AuFe2Pd9 (P4/mmm) by r2SCAN => volume 15 Å³/atom
LaNd3O6 (R-3) by r2SCAN => volume 18 Å³/atom
Cs3Ru2As3 (P21/m) by r2SCAN+rVV10 => volume 29 Å³/atom
AlAu5Zn4 (P4/mmm) by r2SCAN => volume 16 Å³/atom